1. stannite CdAg2GeSe4: Boltzmann equation in r²SCAN mean relative phonon linewidth at room temperature (BTE, r2SCAN) 8.48 %
2. NiLa2N (space group No. 63): linear response in r²SCAN electron-phonon interaction constant λ 0.55
3. CuAlSeS (space group Cc): r²SCAN+rVV10 bulk modulus 83 GPa
4. Ru3Rh (space group P63/mmc), (0001) surface: DFT (r2SCAN) vacuum work function 5.0 eV
5. Cd3Rb2O4 (space group No. 8): DFT (r2SCAN) formation energy per atom -1.2 eV atom⁻¹
6. Ga2NiCa (space group No. 63): DFT (r2SCAN) density ρ 5.50 g/cm³, signed distance to the hull of all other phases (positive above) 5 meV/atom, cohesion energy 3.63 eV atom⁻¹, electronic DOS g(EF) 0.45 per eV per atom
7. SnLiCl3 (space group No. 161): DFT (r2SCAN) net spin moment 0.0 μ_B/atom
8. TaGa3Sr3Si2O14 (space group No. 150): a fit to the RPA's screening (on r²SCAN's bands) reciprocal screening length 1.40 Å⁻¹